Calculated properties

Calculations on the (11-20) surface of Cd5S2Se3 (space group R3m) (4.2 Å film) with rev-vdW-DF2 (remark: doubtful: it includes the strain energy of another functional's geometry) yield a surface energy per unit area of 0.38 J/m².
Calculations on the (11-20) surface of V3PO7 (space group R3m) (8.0 Å film) with SevenNet-l3i5 (machine-learned potential) yield a surface energy per unit area of 1.27 J/m².